DFT-PBE gives Zr2NiAs2 [P63/mmc] a formation energy from the elements of -1.03 eV/atom.

r²SCAN+rVV10 gives GdPtCu3Zn [R3m] a formation energy from the elements of -0.45 eV/atom.

r²SCAN+U gives Ba2MnVO6 [I4/mmm] a formation energy from the elements of -2.70 eV/atom.

DFT-r2SCAN gives Be3ScN3 [P63/mmc] a formation energy from the elements of -1.41 eV/atom.

DFT-r2SCAN gives Rb2NaIrO5 [Fmm2] a formation energy from the elements of -1.27 eV/atom.

HSEsol predicts that GaTaO4 [Pc] has a formation energy from the elements of -2.60 eV/atom.

r²SCAN+rVV10 gives Rb2CuRhBr6 [Fm-3m] a formation energy from the elements of -1.08 eV/atom.

r²SCAN+rVV10 gives Pb2SnO4 [Pbam] a formation energy from the elements of -1.58 eV/atom.